Formula & Symmetry & System & Theory & Median free path ℓ of the phonons that carry heat [nm] & Median group velocity v$_{g}$ of the heat carriers [km s⁻¹] & Median phonon lifetime (heat-carrying modes) [ps] \\
\hline
AuCrS4 & P2/m & for T = 300 K & r2SCAN & 82 & 2.4 & 35 \\